Calculated properties

LaZn2SbAs (P4/nmm) was studied in DFT-PBEsol, where its volume equals 22 A^3/atom.
Within DFT (LDA), Nb3Sb2 (R-3m, no. 166) (P = 4 GPa) is found to have a density of states N(E) averaged over approximately E_F ± 0.2 eV of 0.706 states/eV per atom.
HfPd6Sn (P4/mmm, no. 123) was studied in hybrid DFT (HSE06), where its calculated band-gap energy equals 0.0 eV.
RbK4LiAs2 (R-3m) was studied in DFT (r2SCAN), where its average electron effective mass equals 0.18 m₀.